With PBEsol, we obtain for the (11-20) surface of Ag5Cu3 (R3m) (7.0 Å film) a γ_surf of 1.23 J/m2.
With r2SCAN, we obtain for the Va_Zn (q = 0) defect (site 1 of 4) in Zn4CdMg2O7 (R3m) (42-atom host supercell) a cell spin magnetic moment of 2 Bohr magnetons and a maximum atom-resolved spin moment of 0.414 Bohr magnetons.
Calculations on a (11-20) slab of GaIrCaBa (R3m) (d_slab = 6.5 Å) with HSE06 (remark: doubtful: it includes the strain energy of another functional's geometry) yield a γ_surf of 0.66 J/m2.
Calculations on the Ag_Ni defect (next to 4 Fe, 4 Ni and 4 Zn) in Zn3Ni4Fe (P4/mmm) (Ag doping level: 25%) with r2SCAN yield a lattice parameter along the a axis of 2.687 angstrom, a c of 13.81 angstrom, an avg. dopant–NN distance (12 neighbors) of 2.776 angstrom and a ΔV/V (per-atom volumes) of 7.899 %.